Calculated properties

| formula | space group | method | result |
|---|---|---|---|
| tetragonal ordered Cs0.8K0.2F | I4/m, No. 87 | r²SCAN | mean Bader charge (Cs) 0.89 e; mean Bader charge (K) 0.88 e; mean Bader charge (F) -0.89 e |
| Sr4RuNbO8 | Cmmm | r²SCAN | mean Bader charge (Sr) 1.60 e; mean Bader charge (Ru) 1.57 e; mean Bader charge (Nb) 2.75 e; mean Bader charge (O) -1.34 e |
| Sr3ScRhO6 | R-3c | r²SCAN | mean Bader charge (Sr) 1.58 e; mean Bader charge (Sc) 2.00 e; mean Bader charge (Rh) 1.20 e; mean Bader charge (O) -1.32 e |
| monoclinic As2Se2S | C2/m, No. 12 | r²SCAN+rVV10 | mean Bader charge (As) 0.68 e; mean Bader charge (Se) -0.37 e; mean Bader charge (S) -0.60 e |
| C17H15BrO4 | P-1 | r²SCAN+rVV10 | mean Bader charge (C) 0.21 e; mean Bader charge (H) 0.07 e; mean Bader charge (O) -1.16 e; mean Bader charge (Br) -0.08 e |
| orthorhombic CaNi2O3(O2) | Pmmn, No. 59 | r²SCAN+U | mean Bader charge (Ca) 1.63 e; mean Bader charge (Ni) 1.45 e; mean Bader charge (O) -0.90 e |
| CaAuInAl | Amm2 | r²SCAN | mean Bader charge (Ca) 1.38 e; mean Bader charge (Au) -2.25 e; mean Bader charge (In) -0.19 e; mean Bader charge (Al) 1.07 e |
| monoclinic Cu2HgGeTe2Se2 | C2, No. 5 | r²SCAN+rVV10 | mean Bader charge (Cu) 0.32 e; mean Bader charge (Hg) 0.27 e; mean Bader charge (Ge) 0.68 e; mean Bader charge (Te) -0.23 e; mean Bader charge (Se) -0.57 e |